DFT results

compound  symmetry  method  average volume per atom [Å^3/atom]
Ca2MgTe3  Cmcm  PBEsol  36.0